Simulation summary

crystal; space group; method; remark; top zone-centre optical mode [1/cm]
orthorhombic Fe7Mn; Cmmm; MEAM (force field); without LO-TO splitting; 273
hexagonal Sn2Al3RhSc3; P-62m; SevenNet-0 (machine-learned potential); without LO-TO splitting; 346
trigonal SrRa2Po3; P-3m1; PET-MAD-S 1.6 (machine-learned potential); without LO-TO splitting; 134
tetragonal Rh4LaGe2; P42/mnm; DFT (PBEsol); without LO-TO splitting; 259
SrCa3Cu4; P3m1; DFT (PBEsol); without LO-TO splitting; 214
tetragonal CuRh4Hf5; P4/mmm; PET-MAD-S 1.6 (machine-learned potential); without LO-TO splitting; 166
orthorhombic Ni5Mo; Cmmm; PET-OMat-S (machine-learned potential); without LO-TO splitting; 266
monoclinic Pd5Se2; C2/c; MACE-MPA-0 (machine-learned potential); without LO-TO splitting; 171